- TiMo2TaSi4 [#25], +1.5% uniaxial strain along [010]: r2SCAN a 3.091 Å, unit-cell parameter b 8.085 Å, c-axis lattice parameter 4.768 Å, ρ_calc 7.428 g/cm^3, average nearest-neighbor distance 2.605 Å, shortest Si nearest-neighbour distance 2.572 Å
- ordered Mg0.75Hg0.25Se [#215]: r2SCAN a 5.999 Å, ρ_calc 4.534 g/cm^3, average nearest-neighbor distance 2.585 Å, shortest Se nearest-neighbour distance 2.571 Å, first-shell Se bond distance (max.) 2.682 Å
- YZr3N4 [#221]: PBEsol a 4.617 Å, ρ_calc 7.062 g/cm^3, average nearest-neighbor distance 2.309 Å
- PdNi2Ge4 [R-3m], +3% biaxial strain in the (0001) plane: r2SCAN a 3.924 Å, c-axis lattice parameter 24.95 Å, ρ_calc 7.703 g/cm^3, average nearest-neighbor distance 2.464 Å, shortest Ge nearest-neighbour distance 2.408 Å, first-shell Ge bond distance (max.) 2.996 Å